When TeCrO₆ (space group Pm, #6) is calculated with PBE (remark: doubtful), the directional harmonic mean hole mass ⟨1/m_h*⟩⁻¹ is 6.991 m_e.